formula; space group; functional; remark; calculated absorption edge offset above E_g [eV]; lowest photon energy with direct absorption coefficient α_dir ≥ 10 μm⁻¹ [eV]; linear absorption coefficient (direct transitions, 589 nm) [per μm]; ideal solar cell efficiency for a 0.5 μm thick absorber with direct absorption only [%]
HgFr2Te2; C2/m; r2SCAN+rVV10 shifted to the HSE06 gap; -; 0.30; 3.05; 0.00; 10.7
ZnErRbTe3; Cmcm; r2SCAN+rVV10 shifted to the HSE06 gap; 4f levels left out; 0.22; 2.91; 0.00; 14.1
CaFeTi2O6; P42/nmc; r2SCAN+U shifted to the HSE06 gap; -; 0.52; 3.61; 0.46; 14.4
Na2Li2PaSe4; C2/m; r2SCAN shifted to the HSE06 gap; -; 0.56; 4.51; 0.00; 9.1